DFT results

crystal & space group & system & theory & remark & result \\
\hline
monoclinic Ga$_{2}$O$_{3}$ & - & C$_{\mathrm{i}}$ center, 1E20 defects/cc, defect charge +4, free-carrier scattering off & PBEsol (partly with r2SCAN force constants) + T-matrix and Boltzmann transport & the same calculation in r2SCAN missed its lab check on dopants that give free carriers; the defect's scattering is probably a little low; the longest shear waves are probably too slow; rough, as a distortion around the defect is nearly unstable & average phonon-defect scattering rate at 1 THz due to force-constant changes only 450 ns⁻¹ \\
wurtzite ZnO & P63mc & Pt on Zn's site, neutral, 2 unpaired electrons, Pt relaxed off the site, 1e20 defects/cm³ & HSE06 (partly with r2SCAN force constants) + T-matrix and Boltzmann transport & the same calculation in r2SCAN missed its lab check; leaves out scattering by the defect's spin or reorientation; the longest shear waves are probably too slow & average phonon-defect scattering rate at 0.5 THz due to force-constant changes only 0.21 ns⁻¹; average phonon-defect scattering rate at 1 THz due to force-constant changes only 5.2 ns⁻¹ \\
ZnInGaO$_{4}$ & R3m & Ba$_{\mathrm{In}}$ center, modeled as ordered, q = -1 defects at 1E20/cm³, no phonon scattering by electrons or holes & HSE06 (partly with r2SCAN force constants) + T-matrix and Boltzmann transport & the same calculation in r2SCAN missed its lab check on dopants that give free carriers; the defect's scattering is probably a little low; the real, disordered material conducts heat much less well & average phonon-defect scattering rate at 0.5 THz due to force-constant changes only 0.013 ns⁻¹; average phonon-defect scattering rate at 1 THz due to force-constant changes only 0.26 ns⁻¹; average phonon-defect scattering rate at 1.5 THz due to force-constant changes only 23 ns⁻¹; average phonon-defect scattering rate at 2 THz due to force-constant changes only 5.0 ns⁻¹; average phonon-defect scattering rate at 3 THz due to force-constant changes only 33 ns⁻¹; average phonon-defect scattering rate at 4 THz due to force-constant changes only 51 ns⁻¹ \\
3C-SiC & F$\bar{4}$3m & I$_{\mathrm{C}}$ center, 1E20 defects/cc, defect charge +1, free-carrier scattering off & r2SCAN + T-matrix and Boltzmann transport & this method missed its lab check on dopants that give free carriers; the defect's scattering is probably a little low & average phonon-defect scattering rate at 2 THz due to force-constant changes only 0.14 ns⁻¹; average phonon-defect scattering rate at 3 THz due to force-constant changes only 0.98 ns⁻¹; average phonon-defect scattering rate at 4 THz due to force-constant changes only 8.0 ns⁻¹; average phonon-defect scattering rate at 6 THz due to force-constant changes only 110 ns⁻¹; average phonon-defect scattering rate at 8 THz due to force-constant changes only 93 ns⁻¹; average phonon-defect scattering rate at 12 THz due to force-constant changes only 110 ns⁻¹ \\
cubic BAs & F-43m & interstitial Mo, neutral, 1e20 defects/cm³ & HSE06 (partly with r2SCAN force constants) + T-matrix and Boltzmann transport & the same calculation in r2SCAN missed its lab check; from a small supercell, whose images affect the defect strongly & average phonon-defect scattering rate at 1.5 THz due to force-constant changes only 1.8 ns⁻¹; average phonon-defect scattering rate at 2 THz due to force-constant changes only 8.7 ns⁻¹; average phonon-defect scattering rate at 3 THz due to force-constant changes only 260 ns⁻¹; average phonon-defect scattering rate at 4 THz due to force-constant changes only 180 ns⁻¹; average phonon-defect scattering rate at 6 THz due to force-constant changes only 130 ns⁻¹; average phonon-defect scattering rate at 8 THz due to force-constant changes only 130 ns⁻¹ \\
monoclinic HfO2 & P21/c & Er on Hf's site, charge -1, no free-carrier scattering, 1e20 defects/cm³ & PBEsol (partly with r2SCAN force constants) + T-matrix and Boltzmann transport & the same calculation in r2SCAN missed its lab check on dopants that give free carriers; the defect's scattering is probably a little low; the host's anharmonic force constants fit less well than usual & average phonon-defect scattering rate at 1.5 THz due to force-constant changes only 0.51 ns⁻¹; average phonon-defect scattering rate at 2 THz due to force-constant changes only 1.6 ns⁻¹; average phonon-defect scattering rate at 3 THz due to force-constant changes only 6.8 ns⁻¹; average phonon-defect scattering rate at 4 THz due to force-constant changes only 15 ns⁻¹; average phonon-defect scattering rate at 6 THz due to force-constant changes only 24 ns⁻¹; average phonon-defect scattering rate at 8 THz due to force-constant changes only 40 ns⁻¹ \\